Relaxed structures from a DFT study of the etch step (*O)SiF3 + COF2(g) → *OCOF + SiF4(g) (COF2 breaking the last Si-O back bond; once the site has reacted with 2 HF) on amorphous SiO2 with 4.1 F per nm²

They can include metastable forms, forms that only their symmetry keeps from distorting, and reference structures, such as a clean host or a free molecule. Many lattices were held, and may come from another functional. Learned potentials proposed many of the starting structures, and made any amorphous part.

A slab (1 C, 6 F, 8 H, 55 O and 28 Si atoms), relaxed in r2SCAN+rVV10 with the first 34 atoms held:
98
Lattice="12.0481 0 0 -0.1842 12.0409 0 0 0 25" pbc="T T F"
H 6.495 8.504 6
H 1.397 2.37 6.221
H 5.891 4.253 6.189
H 11.44 11.547 6.235
O 0.269 11.591 6.618
O 0.771 2.226 6.933
O 8.161 3.645 7.092
H 10.633 4.226 7.212
Si 6.606 3.958 7.436
Si 6.571 8.685 7.449
Si 0.771 0.764 7.654
O 7.192 10.182 7.744
H 2.94 4.14 7.884
Si 9.444 3.98 8.027
O 5.941 2.668 8.148
O 7.549 7.546 8.092
O 5.076 8.57 8.086
O 2.237 0.405 8.21
O 6.488 5.182 8.481
O 9.145 0.083 8.704
O 11.695 0.874 8.784
O 9.067 5.368 8.81
O 3.884 10.753 8.875
O 9.703 2.679 8.951
Si 7.654 6.183 8.968
Si 7.948 10.878 9.001
Si 3.326 0.06 9.347
Si 10.2 1.178 9.301
Si 4.285 9.267 9.312
O 8.806 9.659 9.647
O 2.968 8.441 9.835
O 6.863 11.426 10.101
O 5.329 9.28 10.562
O 2.308 11.819 10.685
Si 2.932 4.279 9.348
O 2.946 5.876 9.492
Si 5.328 2.527 9.636
O 4.479 1.152 9.66
O 4.304 3.713 9.997
O 1.7 3.592 10.177
O 7.354 6.47 10.524
Si 2.855 7.027 10.594
O 6.581 2.688 10.651
O 10.243 1.058 10.907
Si 9.292 9.528 11.194
O 1.448 6.812 11.37
O 10.844 9.879 11.395
O 4.159 7.032 11.568
Si 1.259 3.274 11.719
Si 7.15 11.493 11.719
O 11.688 3.121 11.754
O 8.999 8.056 11.771
O 8.989 3.122 11.911
Si 4.98 8.405 11.919
Si 10.365 2.227 12.033
Si 7.489 2.506 11.961
Si 7.689 7.126 11.955
O 8.45 10.606 12.045
Si 2.053 0.29 12.147
O 7.658 0.943 12.21
O 2.005 1.916 12.231
O 0.364 11.792 12.316
O 6.413 7.956 12.505
O 1.683 4.543 12.665
Si 11.647 10.423 12.685
Si 1.242 6.103 12.818
O 6.021 10.985 12.757
O 3.991 9.24 12.885
O 8.049 5.985 13.033
O 0.62 9.237 13.073
O 6.573 3.149 13.189
O 2.815 11.638 13.264
O 11.771 6.172 13.407
O 10.47 1.517 13.465
O 2.059 7.08 13.848
O 10.675 10.891 13.912
Si 3.449 10.319 13.975
Si 1.324 8.471 14.325
F 9.603 4.413 14.355
Si 6.181 10.847 14.397
Si 10.805 0.355 14.526
C 6.8 2.957 14.484
Si 8.736 5.726 14.452
F 6.953 9.504 14.708
Si 11.357 6.657 14.916
O 9.757 6.883 14.927
O 2.378 9.529 14.918
O 4.662 10.761 14.928
O 7.811 2.625 15.012
O 7.077 0.035 15.097
F 0.176 0.677 15.143
F 5.689 3.224 15.151
H 8.033 0.027 15.297
O 0.121 8.003 15.317
F 7.614 5.523 15.525
O 9.673 0.389 15.69
H 9.383 1.28 15.935
F 11.735 5.535 15.954
